First-principles data

Q: What does r²SCAN on r²SCAN+rVV10 geometries give for an unsupported 6-cation-layer Hf0.5Zr0.5O2 (101) slab cleaved from the tetragonal P42/nmc phase (indexed on a 3.6 × 3.6 × 5.2 Å cell, Hf and Zr in alternate planes, bare, doped with 2 Lu for Hf and 1 O vacancy per 45 Å² cell, dopants in the outermost cation layer) (remark: the same calculation in r2SCAN+rVV10 missed its lab check; the doped film is only metastable; the doped film is only metastable with the dopants in the middle; includes a rearrangement of a face with the dopants in the middle)?
A: The segregation energy of Lu from the film's middle, negative if favorable is -0.423 eV per Lu.